{"formula": "β-Si₃N₄", "case": "Rh dopant on a Si site (Rh_Si)", "xc": "HSE06 hybrid DFT", "r_min(Rh–N), charge state q = -2 [Å]": 1.99, "Rh dopant offset from the lattice site at q = -2 [Å]": 0.19, "r_min(Rh–N), charge state q = -4 [Å]": 2.04, "Rh dopant offset from the lattice site at q = -4 [Å]": 0.68, "r_min(Rh–N), charge state q = -5 [Å]": 2.02, "Rh dopant offset from the lattice site at q = -5 [Å]": 0.74}
{"formula": "hexagonal BN", "case": "Rh dopant on a B site (Rh_B)", "xc": "r2SCAN+rVV10", "remark": "this charge state isn't settled", "r_min(Rh–N), charge state q = -2 [Å]": 1.99, "Rh dopant offset from the lattice site at q = -2 [Å]": 1.27}